When Al2Ca3Si2 (Immm) (r2SCAN-relaxed structure, a < b < c) is calculated with LAK + Boltzmann transport with a constant mean free path (remark: the same calculation in r2SCAN missed its lab check; a component's sign depends on the scattering that is assumed; so anisotropic that a polycrystal's value can lie far from the mean), the ordinary Hall coefficient R0 at 295 K in a weak field parallel to a (negative for electron-like carriers) is 2.79 ×10⁻¹⁰ m³/C, the ordinary RH (B ∥ b, B → 0, 295 K) is 0.096 ×10⁻¹⁰ m³/C, the ordinary part of the weak-field Hall coefficient at 295 K for H//c (RH < 0 if electron-like) is 4.20 ×10⁻¹⁰ m³/C and the ordinary Hall coefficient R0 in the weak-field limit at 295 K, averaged over directions (negative for electron-like carriers) is 2.36 ×10⁻¹⁰ m³/C.

We ran r²SCAN with spin–orbit coupling + Boltzmann transport with a constant mean free path on Ti6Ge5 (Ibam) (r2SCAN structure, axes c < a < b) (remark: the same calculation in r2SCAN missed its lab check; the mean Hall coefficient's sign depends on the scattering that is assumed; so anisotropic that a polycrystal's value can lie far from the mean) and found that its ordinary Hall coefficient R0 at 295 K in a weak field parallel to a (negative for electron-like carriers) is 1.67 ×10⁻¹⁰ m³/C, its ordinary RH (B ∥ b, B → 0, 295 K) is 0.133 ×10⁻¹⁰ m³/C, its ordinary part of the weak-field Hall coefficient at 295 K for H//c (RH < 0 if electron-like) is -3.34 ×10⁻¹⁰ m³/C and its ordinary Hall coefficient R0 in the weak-field limit at 295 K, averaged over directions (negative for electron-like carriers) is -0.512 ×10⁻¹⁰ m³/C.

We ran r²SCAN with spin–orbit coupling + Boltzmann transport with a constant mean free path on Al3Ga2Ba3 (P63/mmc) (cell and coordinates from the r²SCAN meta-GGA) (remark: the same calculation in r2SCAN missed its lab check; a component's sign depends on the scattering that is assumed) and found that its ordinary Hall coefficient R0 at 295 K in a weak field parallel to a (negative for electron-like carriers) is 11.2 ×10⁻¹⁰ m³/C, its ordinary part of the weak-field Hall coefficient at 295 K for H//c (RH < 0 if electron-like) is 4.94 ×10⁻¹⁰ m³/C and its ordinary Hall coefficient R0 in the weak-field limit at 295 K, averaged over directions (negative for electron-like carriers) is 9.09 ×10⁻¹⁰ m³/C.

When BeAu2 (I4/mmm) is calculated with RPBE + Boltzmann transport with electron-phonon scattering (remark: the same calculation in r2SCAN missed its lab check on Hall coefficients for a constant mean free path; the functionals disagree on the Hall coefficient's sign), the ordinary Hall coefficient R0 at 295 K in a weak field parallel to a (negative for electron-like carriers) is -0.658 ×10⁻¹⁰ m³/C, the ordinary part of the weak-field Hall coefficient at 295 K for H//c (RH < 0 if electron-like) is -0.214 ×10⁻¹⁰ m³/C, the ordinary Hall coefficient R0 in the weak-field limit at 295 K, averaged over directions (negative for electron-like carriers) is -0.510 ×10⁻¹⁰ m³/C and the phonon-limited μH at 295 K (from directional averages) is 5.6 cm2/V·s.

When PbSr2Ge2 (Cmmm) (r2SCAN-optimized geometry with lattice parameters a < c < b) is calculated with r²SCAN + Boltzmann transport with a constant relaxation time (remark: this method missed its lab check on Hall coefficients for a constant mean free path; a component's sign depends on the scattering that is assumed), the ordinary Hall coefficient R0 at 295 K in a weak field parallel to a (negative for electron-like carriers) is 1.15 ×10⁻¹⁰ m³/C, the ordinary RH (B ∥ b, B → 0, 295 K) is -0.640 ×10⁻¹⁰ m³/C, the ordinary part of the weak-field Hall coefficient at 295 K for H//c (RH < 0 if electron-like) is 2.63 ×10⁻¹⁰ m³/C and the ordinary Hall coefficient R0 in the weak-field limit at 295 K, averaged over directions (negative for electron-like carriers) is 1.05 ×10⁻¹⁰ m³/C.

When Lu2Au (Pnma) (r2SCAN structure, axes b < a < c) is calculated with LAK + Boltzmann transport with a constant relaxation time (remark: the same calculation in r2SCAN missed its lab check on Hall coefficients for a constant mean free path; the mean Hall coefficient's sign depends on the scattering that is assumed), the ordinary Hall coefficient R0 at 295 K in a weak field parallel to a (negative for electron-like carriers) is 10.4 ×10⁻¹⁰ m³/C, the ordinary RH (B ∥ b, B → 0, 295 K) is -23.0 ×10⁻¹⁰ m³/C, the ordinary part of the weak-field Hall coefficient at 295 K for H//c (RH < 0 if electron-like) is 7.22 ×10⁻¹⁰ m³/C and the ordinary Hall coefficient R0 in the weak-field limit at 295 K, averaged over directions (negative for electron-like carriers) is -1.82 ×10⁻¹⁰ m³/C.

We ran LAK + Boltzmann transport with a constant relaxation time on CrB4 (Immm) (r2SCAN-relaxed structure, a < b < c) (remark: the same calculation in r2SCAN missed its lab check on Hall coefficients for a constant mean free path; the lattice has imaginary phonons at 295 K in one or more functionals; so anisotropic that a polycrystal's value can lie far from the mean) and found that its ordinary Hall coefficient R0 at 295 K in a weak field parallel to a (negative for electron-like carriers) is 8.33 ×10⁻¹⁰ m³/C, its ordinary RH (B ∥ b, B → 0, 295 K) is -9.16 ×10⁻¹⁰ m³/C, its ordinary part of the weak-field Hall coefficient at 295 K for H//c (RH < 0 if electron-like) is -23.2 ×10⁻¹⁰ m³/C and its ordinary Hall coefficient R0 in the weak-field limit at 295 K, averaged over directions (negative for electron-like carriers) is -8.00 ×10⁻¹⁰ m³/C.

We ran PBEsol + Boltzmann transport with a constant relaxation time on TiRuSi (Ima2) (r2SCAN structure, axes c < a < b) (remark: the same calculation in r2SCAN missed its lab check on Hall coefficients for a constant mean free path; a component's sign depends on the scattering that is assumed; so anisotropic that a polycrystal's value can lie far from the mean) and found that its ordinary Hall coefficient R0 at 295 K in a weak field parallel to a (negative for electron-like carriers) is -2.25 ×10⁻¹⁰ m³/C, its ordinary RH (B ∥ b, B → 0, 295 K) is 7.17 ×10⁻¹⁰ m³/C, its ordinary part of the weak-field Hall coefficient at 295 K for H//c (RH < 0 if electron-like) is -4.62 ×10⁻¹⁰ m³/C and its ordinary Hall coefficient R0 in the weak-field limit at 295 K, averaged over directions (negative for electron-like carriers) is 0.102 ×10⁻¹⁰ m³/C.

We ran r²SCAN with spin–orbit coupling + Boltzmann transport with a constant mean free path on La4C2Br5 (Immm) (r2SCAN-relaxed structure, a < b < c) (remark: the same calculation in r2SCAN missed its lab check; without dispersion, so weakly bound layers or chains may lie too far apart; a component's sign depends on the scattering that is assumed; may not be converged; so anisotropic that a polycrystal's value can lie far from the mean; numerically unsure, as it hardly conducts in one direction) and found that its ordinary Hall coefficient R0 at 295 K in a weak field parallel to a (negative for electron-like carriers) is 35.5 ×10⁻¹⁰ m³/C, its ordinary RH (B ∥ b, B → 0, 295 K) is -29.1 ×10⁻¹⁰ m³/C, its ordinary part of the weak-field Hall coefficient at 295 K for H//c (RH < 0 if electron-like) is -15.5 ×10⁻¹⁰ m³/C and its ordinary Hall coefficient R0 in the weak-field limit at 295 K, averaged over directions (negative for electron-like carriers) is -3.05 ×10⁻¹⁰ m³/C.

We ran r²SCAN with spin–orbit coupling + Boltzmann transport with a constant relaxation time on Ni2ZrAl (Fm-3m) (r2SCAN structure) (remark: the same calculation in r2SCAN missed its lab check on Hall coefficients for a constant mean free path; the lattice has imaginary phonons at 295 K in one or more functionals) and found that its ordinary RH at 295 K (low-field limit, negative if electron-like) is 0.201 ×10⁻¹⁰ m³/C.

When Tl2Mg5 (Ibam) (geometry optimized at the r²SCAN level, axis convention c < a < b) is calculated with r²SCAN + Boltzmann transport with a constant relaxation time (remark: this method missed its lab check on Hall coefficients for a constant mean free path), the ordinary Hall coefficient R0 at 295 K in a weak field parallel to a (negative for electron-like carriers) is -1.55 ×10⁻¹⁰ m³/C, the ordinary RH (B ∥ b, B → 0, 295 K) is -1.62 ×10⁻¹⁰ m³/C, the ordinary part of the weak-field Hall coefficient at 295 K for H//c (RH < 0 if electron-like) is 1.17 ×10⁻¹⁰ m³/C and the ordinary Hall coefficient R0 in the weak-field limit at 295 K, averaged over directions (negative for electron-like carriers) is -0.667 ×10⁻¹⁰ m³/C.

We ran LAK + Boltzmann transport with a constant mean free path on Ga8CoLu2 (P4/mmm) (cell and coordinates from the r²SCAN meta-GGA) (remark: the same calculation in r2SCAN missed its lab check; so anisotropic that a polycrystal's value can lie far from the mean) and found that its ordinary Hall coefficient R0 at 295 K in a weak field parallel to a (negative for electron-like carriers) is -2.46 ×10⁻¹⁰ m³/C, its ordinary part of the weak-field Hall coefficient at 295 K for H//c (RH < 0 if electron-like) is -2.89 ×10⁻¹⁰ m³/C and its ordinary Hall coefficient R0 in the weak-field limit at 295 K, averaged over directions (negative for electron-like carriers) is -2.60 ×10⁻¹⁰ m³/C.

We ran r²SCAN with spin–orbit coupling + Boltzmann transport with a constant mean free path on Heusler InZrNi2 (cell and coordinates from the r²SCAN meta-GGA) (remark: the same calculation in r2SCAN missed its lab check; the mean Hall coefficient's sign depends on the scattering that is assumed) and found that its ordinary RH at 295 K (low-field limit, negative if electron-like) is -0.003 ×10⁻¹⁰ m³/C.

We ran r²SCAN + Boltzmann transport with a constant mean free path on Nb2B3 (Cmcm) (geometry optimized at the r²SCAN level, axis convention c < a < b) (remark: this method missed its lab check; the bands' parts of the mean Hall coefficient nearly cancel, so unequal scattering could change even its sign) and found that its ordinary Hall coefficient R0 at 295 K in a weak field parallel to a (negative for electron-like carriers) is -0.502 ×10⁻¹⁰ m³/C, its ordinary RH (B ∥ b, B → 0, 295 K) is -0.111 ×10⁻¹⁰ m³/C, its ordinary part of the weak-field Hall coefficient at 295 K for H//c (RH < 0 if electron-like) is -0.752 ×10⁻¹⁰ m³/C and its ordinary Hall coefficient R0 in the weak-field limit at 295 K, averaged over directions (negative for electron-like carriers) is -0.455 ×10⁻¹⁰ m³/C.

When hexagonal NbSi2 is calculated with r²SCAN + Boltzmann transport with electron-phonon scattering (remark: this method missed its lab check on Hall coefficients for a constant mean free path), the ordinary Hall coefficient R0 at 295 K in a weak field parallel to a (negative for electron-like carriers) is -2.73 ×10⁻¹⁰ m³/C, the ordinary part of the weak-field Hall coefficient at 295 K for H//c (RH < 0 if electron-like) is 3.78 ×10⁻¹⁰ m³/C, the ordinary Hall coefficient R0 in the weak-field limit at 295 K, averaged over directions (negative for electron-like carriers) is -0.555 ×10⁻¹⁰ m³/C and the phonon-limited μH at 295 K (from directional averages) is 1.8 cm2/V·s.

We ran LAK + Boltzmann transport with a constant mean free path on ZrBr (R-3m) (cell and coordinates from the r²SCAN meta-GGA) (remark: the same calculation in r2SCAN missed its lab check; without dispersion, so weakly bound layers or chains may lie too far apart; its Fermi surface is small, so slight doping could change this greatly; it has a gap, or nearly one, in some functional, so may be no metal; the mean Hall coefficient's sign depends on the scattering that is assumed; so anisotropic that a polycrystal's value can lie far from the mean; numerically unsure, as it hardly conducts in one direction) and found that its ordinary Hall coefficient R0 at 295 K in a weak field parallel to a (negative for electron-like carriers) is -256 ×10⁻¹⁰ m³/C, its ordinary part of the weak-field Hall coefficient at 295 K for H//c (RH < 0 if electron-like) is 298 ×10⁻¹⁰ m³/C and its ordinary Hall coefficient R0 in the weak-field limit at 295 K, averaged over directions (negative for electron-like carriers) is -71.3 ×10⁻¹⁰ m³/C.

We ran r²SCAN + Boltzmann transport with a constant relaxation time on RuB2 (Pmmn) (r2SCAN structure, axes a < c < b) (remark: this method missed its lab check on Hall coefficients for a constant mean free path; a component's sign depends on the scattering that is assumed) and found that its ordinary Hall coefficient R0 at 295 K in a weak field parallel to a (negative for electron-like carriers) is 0.416 ×10⁻¹⁰ m³/C, its ordinary RH (B ∥ b, B → 0, 295 K) is 2.97 ×10⁻¹⁰ m³/C, its ordinary part of the weak-field Hall coefficient at 295 K for H//c (RH < 0 if electron-like) is 6.47 ×10⁻¹⁰ m³/C and its ordinary Hall coefficient R0 in the weak-field limit at 295 K, averaged over directions (negative for electron-like carriers) is 3.29 ×10⁻¹⁰ m³/C.

When Sc3SnC (Pm-3m) (r2SCAN structure) is calculated with r²SCAN + Boltzmann transport with a constant relaxation time (remark: this method missed its lab check on Hall coefficients for a constant mean free path), the ordinary RH at 295 K (low-field limit, negative if electron-like) is -4.13 ×10⁻¹⁰ m³/C.

When LiRh2Ge (Fm-3m) (r2SCAN structure) is calculated with HSE06 + Boltzmann transport with a constant mean free path (remark: the same calculation in r2SCAN missed its lab check), the ordinary RH at 295 K (low-field limit, negative if electron-like) is 2.99 ×10⁻¹⁰ m³/C.

When PbBa (Cmcm) (geometry optimized at the r²SCAN level, axis convention c < a < b) is calculated with r²SCAN + Boltzmann transport with a constant relaxation time (remark: this method missed its lab check on Hall coefficients for a constant mean free path; a component's sign depends on the scattering that is assumed; so anisotropic that a polycrystal's value can lie far from the mean), the ordinary Hall coefficient R0 at 295 K in a weak field parallel to a (negative for electron-like carriers) is -34.7 ×10⁻¹⁰ m³/C, the ordinary RH (B ∥ b, B → 0, 295 K) is 5.94 ×10⁻¹⁰ m³/C, the ordinary part of the weak-field Hall coefficient at 295 K for H//c (RH < 0 if electron-like) is -25.6 ×10⁻¹⁰ m³/C and the ordinary Hall coefficient R0 in the weak-field limit at 295 K, averaged over directions (negative for electron-like carriers) is -18.1 ×10⁻¹⁰ m³/C.

We ran HSE06 + Boltzmann transport with a constant mean free path on Mo6NaSe8 (R-3) (cell and coordinates from the r²SCAN meta-GGA) (remark: the same calculation in r2SCAN missed its lab check) and found that its ordinary Hall coefficient R0 at 295 K in a weak field parallel to a (negative for electron-like carriers) is 17.0 ×10⁻¹⁰ m³/C, its ordinary part of the weak-field Hall coefficient at 295 K for H//c (RH < 0 if electron-like) is 12.0 ×10⁻¹⁰ m³/C and its ordinary Hall coefficient R0 in the weak-field limit at 295 K, averaged over directions (negative for electron-like carriers) is 15.3 ×10⁻¹⁰ m³/C.

We ran LAK + Boltzmann transport with a constant relaxation time on Ga3Ni2 (P-3m1) (cell and coordinates from the r²SCAN meta-GGA) (remark: the same calculation in r2SCAN missed its lab check on Hall coefficients for a constant mean free path) and found that its ordinary Hall coefficient R0 at 295 K in a weak field parallel to a (negative for electron-like carriers) is 2.81 ×10⁻¹⁰ m³/C, its ordinary part of the weak-field Hall coefficient at 295 K for H//c (RH < 0 if electron-like) is 3.97 ×10⁻¹⁰ m³/C and its ordinary Hall coefficient R0 in the weak-field limit at 295 K, averaged over directions (negative for electron-like carriers) is 3.20 ×10⁻¹⁰ m³/C.

We ran r²SCAN with spin–orbit coupling + Boltzmann transport with a constant relaxation time on Chevrel phase Mo6InSe8 (R-3) (cell and coordinates from the r²SCAN meta-GGA) (remark: the same calculation in r2SCAN missed its lab check on Hall coefficients for a constant mean free path; a component's sign depends on the scattering that is assumed) and found that its ordinary Hall coefficient R0 at 295 K in a weak field parallel to a (negative for electron-like carriers) is -7.22 ×10⁻¹⁰ m³/C, its ordinary part of the weak-field Hall coefficient at 295 K for H//c (RH < 0 if electron-like) is -7.47 ×10⁻¹⁰ m³/C and its ordinary Hall coefficient R0 in the weak-field limit at 295 K, averaged over directions (negative for electron-like carriers) is -7.30 ×10⁻¹⁰ m³/C.

We ran HSE06 + Boltzmann transport with a constant relaxation time on Ti6O (P-31m) (r2SCAN structure) (remark: the same calculation in r2SCAN missed its lab check on Hall coefficients for a constant mean free path; the mean Hall coefficient's sign depends on the scattering that is assumed; so anisotropic that a polycrystal's value can lie far from the mean) and found that its ordinary Hall coefficient R0 at 295 K in a weak field parallel to a (negative for electron-like carriers) is -2.48 ×10⁻¹⁰ m³/C, its ordinary part of the weak-field Hall coefficient at 295 K for H//c (RH < 0 if electron-like) is -0.903 ×10⁻¹⁰ m³/C and its ordinary Hall coefficient R0 in the weak-field limit at 295 K, averaged over directions (negative for electron-like carriers) is -1.96 ×10⁻¹⁰ m³/C.